DFT results

GaAlNP (Pm, monoclinic), oxygen substituting for nitrogen (next to 3 Al and 1 Ga), sublattice concentration 1/8 by DFT (LDA) (remark: doubtful: it includes the strain energy of another functional's geometry) => ΔE_sub -2.07 eV
Y3InO6 (Pc, monoclinic) by MACE-MPA-0 (machine-learned potential) => polycrystalline transverse sound velocity 3.175 km/s, ΘD (elastic) 438.7 K
WMo3Se4S2Te2 (Pm, monoclinic) by optB88-vdW => directional harmonic mean hole mass ⟨1/mh*⟩⁻¹ 1.424 m_0, excess enthalpy over a mechanical mixture of Pm WMo3Se6Te2 and Pm WMo3S6Te2 -0.364 meV per atom
TiCrSb2 (P-3m1), (11-20) surface, 8.1 Å film by DFT-r2SCAN => net magnetic moment μ 0.86 μB per atom
wurtzite AlN (P63mc), (10-10) surface, 13.5 Å film by DFT-PBE => theoretical energy gap 2.67 eV [experiment: bulk AlN (2H, P63mc): band gap 6.2 eV (direct)]
zinc-blende AlP (F-43m), Zn substituting for Al, 1 in 16 by DFT-PBEsol (remark: doubtful) => ΔE_sub 1.53 eV
MoW3S8 (R3m), sheet, 2 layers by SevenNet-0+D3(BJ) (machine-learned potential) => energy of cleavage 0.54 J m⁻²
(010)-oriented ScCoSi surface (Pnma, orthorhombic), film 4.0 angstroms in thickness by DFT-PBE => near-Fermi-level density of states (DOS, window half-width ≈ 0.2 eV) 0.975 states/eV per atom
RbNaHI (P4mm, tetragonal) by DFT-HSE06 => theoretical widest band gap in the vicinity of the Fermi level 4.292 eV, theoretical HOMO-LUMO gap 4.292 eV
K3TaO8 (I-42m, tetragonal), rubidium substituting for potassium (8-fold site), sublattice concentration 1/6 by DFT (LDA) => theoretical widest band gap in the vicinity of the Fermi level 3.107 eV, theoretical HOMO-LUMO gap 3.107 eV
Al2PAs (Pmn21) by GFN1-xTB (tight binding) => mean atomic volume 21.5 Å3/atom
MnFe6 (C2/m, monoclinic) by PET-OMat-S (machine-learned potential) (remark: without LO-TO splitting) => highest Γ-point phonon frequency 305 cm^-1
NaBiCl4 (C2/m, monoclinic), atomically thin sheet, 2-layer-thick film by DFT (LDA) => energy of cleavage 0.21 J m⁻²
SiGe (Imm2), Sn substituting for Ge, 1 in 16 by DFT-HSE06 => theoretical widest band gap in the vicinity of the Fermi level 0.496 eV, theoretical HOMO-LUMO gap 0.496 eV [experiment: Si0.5Ge0.5 (alloy, amorphous): optical gap 1.43 eV (film, hydrogenated a-Si,Ge:H, about 50 at.% Ge, magnetron sputtered, Tauc plot)]
(100)-oriented orthorhombic NiGe surface, film 5.4 angstroms in thickness by DFT-r2SCAN => theoretical energy gap 0.00 eV
(010)-oriented Ta2Nb2CN3 surface (C2/m, monoclinic), film 7.5 angstroms in thickness by MACE-MPA-0 (machine-learned potential) => specific surface energy 2.17 J m⁻²